Calculated properties

Tm3O4F (space group C2/m) by r²SCAN => modulus of elasticity in shear 33 GPa, Young's modulus 87 GPa
ordered GeSe0.5S0.5 (space group P21/m) by r2SCAN+D4 => decomposition energy (negative if stable) 24 meV/atom